Crystal; Case; Theory; Remark; Bader charge of the reacting Si atom at the transition state [e]; Bader charge of the reacting O atom at the transition state [e]; Bader charge of the reacting B atom at the transition state [e]; Bader charge of the reacting F atom at the transition state [e]
amorphous SiO2 bearing 1.4 free OH groups per nm²; ligand transfer O* + BF3 → O-BF2* + F*, which hands F to a top Si atom (originally bonded to 4 O), lateral cell area of 1.45 nm²; r²SCAN+rVV10; "one patch of a glass that a learned potential made; the site is in a strained three-membered ring; the surface is metastable, as it has a lower form"; 3.33; -1.67; 2.51; -0.86